Task: estimate the harmonic transition-state theory on optB88-vdW//rev-vdW-DF2 result for decomposition of adsorbed CHCHCHC to adsorbed CHCHC and adsorbed CH on Ru(0001) with 11.8 preadsorbed O atoms per nm² (slab area 1.02 × 10⁻¹⁴ cm² per cell) (remark: the same calculation in rev-vdW-DF2 missed its lab check on clean surfaces' barriers).
Answer: log10 of the forward rate constant in s⁻¹ (200 °C) 2.1, log10 of the forward rate constant in s⁻¹ (300 °C) 4.0 and log10 of the forward rate constant in s⁻¹ (400 °C) 5.4

Q: What does harmonic transition-state theory on optB88-vdW//rev-vdW-DF2 give for SiH2Cl2* dissociation to SiHCl2* + H* over Cl-precovered (10.3 nm⁻²), Si-terminated C54-TiSi2(111) (slab area 1.36 × 10⁻¹⁴ cm² per cell) (remark: the same calculation in rev-vdW-DF2 missed its lab check on clean surfaces' barriers; the surface itself rearranges; the layer rearranges into a lower form than its reference; an adsorbed state may be short-lived; the layer has a lower arrangement that the search missed; counts from the reactant's rearranged layer; the top may be too high, as its layer is in a higher form than the reactant's; may include a further rebuilding of the surface)?
A: The log10 of the forward rate constant in s⁻¹ (200 °C) is -4.2, the log10 of the forward rate constant in s⁻¹ (300 °C) is -1.4 and the log10 of the forward rate constant in s⁻¹ (400 °C) is 0.6.

Task: estimate the harmonic transition-state theory on RPBE//rev-vdW-DF2 result for CH3CHCH2* → CH2CHCH2* + H* on Mo(321).
Answer: log10 of the forward rate constant in s⁻¹ (200 °C) 10.2, log10 of the forward rate constant in s⁻¹ (300 °C) 10.7, log10 of the forward rate constant in s⁻¹ (400 °C) 11.1, log10 of the backward rate constant in s⁻¹ (300 °C, per site at unit coverages) 2.7 and log10 of the reaction probability per collision from the gas (300 °C) -0.1

Task: estimate the harmonic transition-state theory on optB88-vdW//rev-vdW-DF2 result for the surface reaction CH3NH(ads) → CH2NH(ads) + H(ads) on the Mo/N-terminated (001) plane of β-Mo2N (remark: the same calculation in rev-vdW-DF2 missed its lab check on barriers).
Answer: log10 of the forward rate constant in s⁻¹ (200 °C) 5.5, log10 of the forward rate constant in s⁻¹ (300 °C) 6.6, log10 of the forward rate constant in s⁻¹ (400 °C) 7.5 and log10 of the backward rate constant in s⁻¹ (300 °C, per site at unit coverages) 2.9

Q: What does harmonic transition-state theory on r²SCAN+rVV10//rev-vdW-DF2 give for CH3CHC(O)CHCHCHC* → CH2CHC(O)CHCHCHC* + H* on Rh(111) (remark: the same calculation in rev-vdW-DF2 missed its lab check on barriers; the slab's lower magnetic state isn't used)?
A: The log10 of the forward rate constant in s⁻¹ (200 °C) is 6.9, the log10 of the forward rate constant in s⁻¹ (300 °C) is 7.8, the log10 of the forward rate constant in s⁻¹ (400 °C) is 8.5 and the log10 of the backward rate constant in s⁻¹ (300 °C, per site at unit coverages) is 5.6.

Task: estimate the harmonic transition-state theory on r²SCAN+rVV10//rev-vdW-DF2 result for formation of cyclo[C(CH)CCHCHCH]* and H* from cyclo[C(CH2)CCHCHCH]* on the Pt(111) facet (remark: the same calculation in rev-vdW-DF2 missed its lab check on barriers).
Answer: log10 of the forward rate constant in s⁻¹ (200 °C) 4.3, log10 of the forward rate constant in s⁻¹ (300 °C) 5.9, log10 of the forward rate constant in s⁻¹ (400 °C) 7.1 and log10 of the backward rate constant in s⁻¹ (300 °C, per site at unit coverages) 6.5

Task: estimate the harmonic transition-state theory on rev-vdW-DF2 result for the reaction W((CH3)3CN)2* → W((CH3)3CN)* + (CH3)3CN* on Si-terminated tetragonal WSi2(112) (remark: this method missed its lab check on barriers; a much lower path may exist).
Answer: log10 of the forward rate constant in s⁻¹ (200 °C) -4.5, log10 of the forward rate constant in s⁻¹ (300 °C) -1.3, log10 of the forward rate constant in s⁻¹ (400 °C) 0.9 and log10 of the backward rate constant in s⁻¹ (300 °C, per site at unit coverages) -2.0

Task: estimate the harmonic transition-state theory on optB88-vdW//rev-vdW-DF2 result for the dissociation of SiClF* into SiF* and Cl* on Si-terminated hexagonal MoSi2(10-11) (remark: the same calculation in rev-vdW-DF2 missed its lab check on barriers; the surface itself rearranges).
Answer: log10 of the forward rate constant in s⁻¹ (200 °C) 7.4, log10 of the forward rate constant in s⁻¹ (300 °C) 8.3, log10 of the forward rate constant in s⁻¹ (400 °C) 8.9 and log10 of the backward rate constant in s⁻¹ (300 °C, per site at unit coverages) 6.5

Task: estimate the harmonic transition-state theory on optB88-vdW//rev-vdW-DF2 result for CH2OH(ads) → CHOH(ads) + H(ads) on Si-terminated RhSi(011) (MnP type, axes b < a < c) (remark: the same calculation in rev-vdW-DF2 missed its lab check on barriers).
Answer: log10 of the forward rate constant in s⁻¹ (200 °C) 4.6, log10 of the forward rate constant in s⁻¹ (300 °C) 6.0, log10 of the forward rate constant in s⁻¹ (400 °C) 7.0 and log10 of the backward rate constant in s⁻¹ (300 °C, per site at unit coverages) 9.4

Q: What does harmonic transition-state theory on r²SCAN+rVV10//rev-vdW-DF2 give for the reaction Ni(Me-amd)* → Ni(CH3NC(CH3)NCH2)* + H* on Ni(111) (Me-amd: N,N'-dimethylacetamidinate) (remark: the same calculation in rev-vdW-DF2 missed its lab check on barriers)?
A: The log10 of the forward rate constant in s⁻¹ (200 °C) is 6.4, the log10 of the forward rate constant in s⁻¹ (300 °C) is 7.6, the log10 of the forward rate constant in s⁻¹ (400 °C) is 8.5 and the log10 of the backward rate constant in s⁻¹ (300 °C, per site at unit coverages) is 5.0.

Task: estimate the harmonic transition-state theory on optB88-vdW//rev-vdW-DF2 result for the reaction Ir(MeCp)(cod)* → Ir(cod)* + (MeCp)* on Ir(111) (cod: 1,5-cyclooctadiene) (remark: the same calculation in rev-vdW-DF2 missed its lab check on barriers; the saddle is mainly another motion than the bond's breaking).
Answer: log10 of the forward rate constant in s⁻¹ (200 °C) 4.8, log10 of the forward rate constant in s⁻¹ (300 °C) 6.3, log10 of the forward rate constant in s⁻¹ (400 °C) 7.4, log10 of the backward rate constant in s⁻¹ (300 °C, per site at unit coverages) -16.6 and log10 of the reaction probability per collision from the gas (300 °C) -0.1

Q: What does harmonic transition-state theory on r²SCAN+rVV10//rev-vdW-DF2 give for the reaction Ru(acac)3* + H* → Ru(acac)2* + Hacac* on Al-terminated RuAl(100) (Hacac: acetylacetone (enol), acac: acetylacetonate) (remark: the same calculation in rev-vdW-DF2 missed its lab check on barriers; the path may rise further; only an estimate, as no saddle converged)?
A: The log10 of the forward rate constant in s⁻¹ (200 °C, per site at unit coverages) is 12.7, the log10 of the forward rate constant in s⁻¹ (300 °C, per site at unit coverages) is 12.6, the log10 of the forward rate constant in s⁻¹ (400 °C, per site at unit coverages) is 12.6 and the log10 of the backward rate constant in s⁻¹ (300 °C, per site at unit coverages) is -22.7.

Task: estimate the harmonic transition-state theory on rev-vdW-DF2 result for the surface reaction NH2* + O* ⟶ NH* + OH* on the Ni/Si-terminated NiSi(111) slab (remark: this method missed its lab check on barriers; no saddle was found on the path).
Answer: log10 of the forward rate constant in s⁻¹ (200 °C, per site at unit coverages) 5.7, log10 of the forward rate constant in s⁻¹ (300 °C, per site at unit coverages) 6.8, log10 of the forward rate constant in s⁻¹ (400 °C, per site at unit coverages) 7.6 and log10 of the backward rate constant in s⁻¹ (300 °C, per site at unit coverages) 9.6

Q: What does harmonic transition-state theory on RPBE//rev-vdW-DF2 give for the elementary step CH3CH(CH3)NC(CH3)NC(CH2)CH3* + O* → CH3CH(CH3)NC(CH3)NC(CH2)CH2* + OH* on Cu(111)?
A: The log10 of the forward rate constant in s⁻¹ (200 °C, per site at unit coverages) is 9.3, the log10 of the forward rate constant in s⁻¹ (300 °C, per site at unit coverages) is 9.8, the log10 of the forward rate constant in s⁻¹ (400 °C, per site at unit coverages) is 10.1 and the log10 of the backward rate constant in s⁻¹ (300 °C, per site at unit coverages) is 9.4.

Q: What does harmonic transition-state theory on rev-vdW-DF2 give for CoH(PF3)4* dissociation into CoH(PF3)3* and PF3* on the Al/Co-terminated CoAl(110) surface (remark: this method missed its lab check on barriers; only an estimate, as no saddle converged; a reactant or product has no intact minimum; further bonds break past the saddle)?
A: The log10 of the forward rate constant in s⁻¹ (200 °C) is 1.0, the log10 of the forward rate constant in s⁻¹ (300 °C) is 3.1, the log10 of the forward rate constant in s⁻¹ (400 °C) is 4.6 and the log10 of the reaction probability per collision from the gas (300 °C) is -10.2.

Task: estimate the harmonic transition-state theory on rev-vdW-DF2 result for CH3CCHC* → CH2CCHC* + H* on Co/Si-terminated CoSi2(110) (remark: this method missed its lab check on barriers).
Answer: log10 of the forward rate constant in s⁻¹ (200 °C) 8.4, log10 of the forward rate constant in s⁻¹ (300 °C) 9.1, log10 of the forward rate constant in s⁻¹ (400 °C) 9.6 and log10 of the backward rate constant in s⁻¹ (300 °C, per site at unit coverages) 10.6

Q: What does harmonic transition-state theory on RPBE//rev-vdW-DF2 give for the surface reaction N(CH3)2(a) → CH3NCH2(a) + H(a) on the Si termination of TiSi(210) (unit cell axes b < c < a)?
A: The log10 of the forward rate constant in s⁻¹ (200 °C) is 2.7, the log10 of the forward rate constant in s⁻¹ (300 °C) is 4.5, the log10 of the forward rate constant in s⁻¹ (400 °C) is 5.8 and the log10 of the backward rate constant in s⁻¹ (300 °C, per site at unit coverages) is 7.2.

Task: estimate the harmonic transition-state theory on RPBE//rev-vdW-DF2 result for the reaction SiHBr2* → SiBr2* + H* on Si-terminated NbSi2(10-12).
Answer: log10 of the forward rate constant in s⁻¹ (200 °C) 10.2, log10 of the forward rate constant in s⁻¹ (300 °C) 10.7, log10 of the forward rate constant in s⁻¹ (400 °C) 11.1 and log10 of the backward rate constant in s⁻¹ (300 °C, per site at unit coverages) 8.9

Task: estimate the harmonic transition-state theory on r²SCAN+rVV10//rev-vdW-DF2 result for dissociation of adsorbed TiHI3 into TiI3* and H* on Al-terminated Al3Ti(110) (remark: the same calculation in rev-vdW-DF2 missed its lab check on barriers; the saddle has no imaginary mode on a rigid slab).
Answer: log10 of the forward rate constant in s⁻¹ (200 °C) 8.4, log10 of the forward rate constant in s⁻¹ (300 °C) 9.2, log10 of the forward rate constant in s⁻¹ (400 °C) 9.8 and log10 of the backward rate constant in s⁻¹ (300 °C, per site at unit coverages) 10.2

Task: estimate the harmonic transition-state theory on RPBE//rev-vdW-DF2 result for the elementary step PH3* → PH2* + H* on the Ni-terminated (100) surface of δ-Ni2Si (axes b < a < c).
Answer: log10 of the forward rate constant in s⁻¹ (200 °C) 10.1, log10 of the forward rate constant in s⁻¹ (300 °C) 10.5, log10 of the forward rate constant in s⁻¹ (400 °C) 10.7, log10 of the backward rate constant in s⁻¹ (300 °C, per site at unit coverages) 8.5 and log10 of the reaction probability per collision from the gas (300 °C) 0.0